First-principles data

r2SCAN run on MgAgSe2O6 [C2/m], neutral O interstitial, 30-atom cell finished: largest displacement magnitude among host-lattice atoms = 0.247 Å
B3LYP run on triclinic Pb7S4Se3 [P1, no. 1], neutral Se on the S site (Se(S)) (site 3 of 4), simulation box of 28 atoms finished: theoretical largest energy gap near the Fermi level = 1.176 eV, theoretical energy gap between occupied and unoccupied states = 1.176 eV
PET-OMat-S (machine-learned potential) run on tetragonal Cu4Ni4Rh [I4/mmm, no. 139] finished: modulus of rigidity (Hill average) = 69.37 GPa, VRH Young's modulus = 183.8 GPa, elastic stiffness constant C11 = 296.4 GPa, elastic stiffness constant C12 = 81.24 GPa, elastic stiffness constant C13 = 148.8 GPa, elastic stiffness constant C33 = 223.9 GPa
HSE06 run on cubic AlHfSr2O6 [Fm-3m, no. 225], neutral vacant Hf site (Va(Hf)), simulation box of 40 atoms (remark: doubtful: a missing or small moment may come from starting with too little spin, or none) finished: mean density of states in a window of roughly ±0.4 eV centred on E_F = 0.577 states/eV per atom
AM05 run on orthorhombic W4Ti3(010) surface [Fmm2, no. 42], 11.3 Å slab finished: work function Φ = 4.1 eV
r2SCAN run on orthorhombic Au2Pd2Ca7(010) surface [Imm2, no. 44], 7.6 Å slab finished: mean density of states in a window of roughly ±0.2 eV centred on E_F = 0.731 states/eV per atom
PBEsol run on Sc6NiGa2 [P-62m], neutral Ga-on-Sc antisite (13-fold site), 27-atom cell finished: mean density of states in a window of roughly ±0.4 eV centred on E_F = 1.194 states/eV per atom, spin polarization near the Fermi level = 3.67 %, largest local spin magnetic moment μ_spin = 0.155 μB
HISS run on tetragonal AlIr2Mo(110) surface [P4/mmm, no. 123], 4.0 Å slab finished: theoretical band-gap energy = 0.0 eV
GAM run on Hf5TiNi4Zn2 [I4/mmm] (remark: doubtful: it includes the strain energy of another functional's geometry) finished: energy relative to the composition-weighted average of Ti3Ni2Zn and Hf3Ni2Zn in their P4/mmm forms = 16.53 meV per atom
r2SCAN+SOC run on orthorhombic Cu2GeS3(100) surface [Imm2, no. 44], 5.6 Å slab finished: ionization potential = 5.2 eV
r2SCAN run on orthorhombic CdPb2Se2Te(010) surface [Immm, no. 71], 6.1 Å slab finished: surface energy σ = 0.1 J/m2
HSE06+D3(BJ) run on cinnabar-type HgSe [P3221], Cl substituting for Se, 1 in 12 (remark: doubtful: it includes the strain energy of another functional's geometry) finished: ΔE_sub = 0.3 eV
PBEsol run on SnZnSe2 [Pmmn], neutral Se vacancy (4-fold site), 32-atom cell, from the pure elements finished: formation energy = 2.6 eV
PBEsol run on CrAuSe4 [P2/m], Ta substituting for Cr, 1 in 4 (remark: doubtful: the moment doesn't fit the electron count, so bands are partly filled on this k-mesh) finished: mean density of states in a window of roughly ±0.4 eV centred on E_F = 0.342 states/eV per atom, spin polarization near the Fermi level = -0.60 %, net spin magnetisation per cell = 2.796 μB, largest local spin magnetic moment μ_spin = 2.643 μB
HSE06 run on cubic CoNbGe(110) surface [F-43m, no. 216], 18.0 Å slab finished: theoretical band-gap energy = 0.3 eV
HSE06 run on monoclinic ZnY6Se5(010) surface [C2/m, no. 12], 18.2 Å slab finished: work function Φ = 2.6 eV